Calculated properties

Compound, Space group, Functional, K0 [GPa]
Rh5CuAl6 intermetallic, #71, PBEsol, 197